| formula | symmetry | case | functional | remark | result |
|---|---|---|---|---|---|
| Sn2HfF8 | - | Ga substituting for Sn in a sheet, 1 in 8 | r2SCAN | - | net spin moment of the cell 1 μB; largest spin moment on one atom 0.225 μB |
| ordered Zr0.5Ti0.5O2 | I4_1md, no. 109 | neutral oxygen vacancy (next to 2 Ti and 1 Zr), 36-atom supercell | PBEsol | - | net spin moment of the cell 2 μB; largest spin moment on one atom 0.250 μB |
| pseudowollastonite-type strontium metasilicate | - | silver atom occupying a strontium lattice site (site 2 of 2), 1 out of 6 | r2SCAN | - | net spin moment of the cell 1 μB; largest spin moment on one atom 0.488 μB |
| MnAl (manganese aluminum) | Pm-3m, no. 221 | arsenic atom occupying an aluminum lattice site, 1 out of 16 | HSE06 | doubtful | net spin moment of the cell 57.6 μB |